First-principles data

| Crystal | Space group | Functional | Hill shear modulus [GPa] | E_VRH [GPa] | Single-crystal elastic constant C11 [GPa] | Single-crystal elastic constant C12 [GPa] | Single-crystal elastic constant C13 [GPa] |
|---|---|---|---|---|---|---|---|
| CdZn2Te3 | P3m1 | r2SCAN+D3(BJ) | 20.67 | 54.26 | 78.93 | 32.89 | 29.84 |